Simulation summary

[HSE06] Li2BiSbS4 (No. 8): calculated minimum direct energy gap = 0.37 eV, crystal density = 4.48 g/cc, energy above the lowest-energy combination of other phases = 42 meV atom⁻¹
[r²SCAN] LiCd2Ga (Fm-3m): crystal density = 6.72 g/cc, atomization energy per atom = 1.75 eV/atom, N(EF) = 0.238 per eV per atom
[r²SCAN] PbB2O4 (lead metaborate) (No. 148): volume per atom = 13.0 Å³ per atom
[r2SCAN+U, with Gd³⁺ and U = 5 eV] GdReH9 (No. 187), U: 5, valence: 3: energy position of the topmost occupied 4f state from r²SCAN+U = -9.7 eV, position of the lowest unoccupied 4f level (r2SCAN+U) = 2.3 eV